DFT results

Within DD-RSH-CAM, tungsten diselenide (P$\bar{6}$m2) (biaxially strained by +3% in the (0001) plane) is found to have a computed energy gap of 1.35 eV. Experiment gives unstrained WSe2 (phase not stated) a band gap of 1.2 eV (layer-type structure).

Within LDA, SSeTa (P$\bar{3}$m1) is found to have a computed energy gap of 0.00 eV. As measured, SSeTa (phase not stated) has a band gap of 0 eV (a metal, no gap).